Calculated properties

orthorhombic MoMnB4 (space group Pmmm, No. 47) / PBE / formation energy per atom: -0.28 eV atom⁻¹
tetragonal CoPtAl2 (space group P4/mmm, No. 123) / revTPSS (remark: doubtful: it includes the strain energy of another functional's geometry) / formation energy per atom: -0.76 eV atom⁻¹